Calculated properties

When interstitial Fe in YAG (Y3Al5O12) (Ia-3d) is calculated with hybrid DFT (HSE06) (remark: a lower state may be missing; less sure for a partly filled d or f shell; the host's gap may be too narrow; this method missed its lab check), the acceptor level (-1/0) above Ev is 6.09 eV and the acceptor level (-1/0) below Ec is 0.20 eV.
When Pd replacing Ga in ordered Ga₀.₅Al₀.₅Sb (P4̄m2, #115) (an ordered alloy) is calculated with G0W0 from r2SCAN + r2SCAN+rVV10 relaxation energies (remark: spin-orbit coupling matters here, and is left out; less sure for a partly filled d or f shell; a charge may not be stable; a lower state may be missing; not converged with the cell's size; not checked against measurements), the double acceptor level (-2/-1) above Ev is 0.93 eV.
We ran DFT (r2SCAN) on a pair made of an O vacancy and W replacing Hf in monoclinic hafnium oxide (on the O site with 4 Hf neighbours at a mean 2.20 Å, net spin 1 μB at charge +1 and 2 μB at charge 0) (remark: this method missed its lab check) and found that its donor level (0/+1) above Ev is 3.03 eV and its donor level (0/+1) below Ec is 1.55 eV.
When Pb substituting for N in free-standing single-layer h-BN is calculated with hybrid DFT (HSE06) (remark: such values missed their lab check), the double donor level (+1/+2) above Ev is -1.36 eV, the (+2/+1) transition level referenced to vacuum is -7.93 eV, the donor level (0/+1) above Ev is 1.64 eV, the (+1/0) transition level referenced to vacuum is -4.93 eV, the acceptor level (-1/0) above Ev is 3.97 eV and the (0/-1) transition level referenced to vacuum is -2.60 eV.
When Hf on Al's site next to Mg on Al's site in wurtzite AlN (P63mc) (in its lowest form at each charge) is calculated with DD-r2SCAN (remark: its two charges lie on unlike sites or axes; not checked against measurements), the donor level (0/+1) above Ev is 0.71 eV, the dε(+1/0)/dP, referenced to the VBM is -7 meV/GPa and the d[EC − ε(+1/0)]/dP is 50 meV/GPa.
When a pair made of a Na interstitial defect and Ge replacing Si in alpha-quartz silica (net spin 0 μB at charge +1 and 1 μB at charge 0, in a metastable form at charge +1) is calculated with DFT (r2SCAN) (remark: one charge is never the lowest (negative U); this method missed its lab check), the donor level (0/+1) above Ev is 4.69 eV and the donor level (0/+1) below Ec is 1.91 eV.
When Be on C's site next to O on C's site in C (Fd-3m) (net spin 0 μB at charge 0 and 1 μB at charge -1) is calculated with HISS (remark: this method missed its lab check), the acceptor level (-1/0) above Ev is 2.50 eV and the acceptor level (-1/0) below Ec is 3.52 eV.
We ran hybrid DFT (HSE06) on a pair made of a Ni interstitial defect and substitutional S in silicon (Si) (in its lowest form at each charge) and found that its donor level (0/+1) above Ev is 0.51 eV, its dε(+1/0)/dP, referenced to the VBM is -24 meV/GPa and its d[EC − ε(+1/0)]/dP is 6 meV/GPa.
When C on O's site next to a vacancy of O in α-Al2O3 (R-3c) (net spin 0 μB at charge +2 and 1 μB at charge +1, in a metastable form at charge +2) is calculated with DD-r2SCAN, the double donor level (+1/+2) above Ev is 3.48 eV and the double donor level (+1/+2) below Ec is 6.67 eV.
When a Cl interstitial defect in ordered In₀.₂₅Al₀.₇₅P (P4̄3m, #215) (an ordered alloy) is calculated with G0W0 from r2SCAN + r2SCAN relaxation energies (remark: a lower state may be missing; the host's gap may be too narrow; not converged with the cell's size; not checked against measurements), the transition level (-1/+1) above Ev is 1.48 eV.
We ran DD-RSH-CAM on a Zn interstitial defect in rhombohedral barium titanate (remark: a lower state may be missing; this method missed its lab check) and found that its double donor level (+1/+2) above Ev is 3.71 eV and its double donor level (+1/+2) below Ec is 1.48 eV.
When a pair made of a Ga vacancy and Be replacing Ga in gallium nitride (GaN) (net spin 2 μB at charge +2 and 1 μB at charge +1) is calculated with DD-r2SCAN (remark: the same atoms are lower as another defect), the double donor level (+1/+2) above Ev is 0.88 eV and the double donor level (+1/+2) below Ec is 2.81 eV.
When an Au interstitial defect in gallium phosphide (GaP) is calculated with G0W0 from r2SCAN + r2SCAN relaxation energies (remark: a lower state may be missing; spin-orbit coupling matters here, and is left out; less sure for a partly filled d or f shell; a charge may not be stable; not converged with the cell's size; not checked against measurements), the donor level (0/+1) above Ev is 1.63 eV and the acceptor level (-1/0) above Ev is 1.63 eV.
We ran hybrid DFT (HSE06) on Ru replacing Si in zircon (ZrSiO₄) (remark: less sure for a partly filled d or f shell; the host's gap may be too narrow) and found that its double acceptor level (-2/-1) above Ev is 5.11 eV, its double acceptor level (-2/-1) below Ec is 1.35 eV, its triple acceptor level (-3/-2) above Ev is 5.36 eV and its triple acceptor level (-3/-2) below Ec is 1.09 eV.
We ran r2SCAN+rVV10 with HSE06 band edges on a Si interstitial defect in ordered Mg₀.₇₅Cd₀.₂₅Te (P4̄3m, #215) (an ordered alloy) (remark: a lower state may be missing; spin-orbit coupling matters here, and is left out; a charge may not be stable; the host's gap may be too narrow) and found that its double acceptor level (-2/-1) above Ev is 2.73 eV and its double acceptor level (-2/-1) below Ec is 0.02 eV.
We ran DD-r2SCAN on N replacing O in hexagonal lanthanum oxide (net spin 0 μB at charge +5 and 1 μB at charge +4) (remark: an unsure charge correction) and found that its transition level (+4/+5) above Ev is 1.30 eV and its transition level (+4/+5) below Ec is 4.73 eV.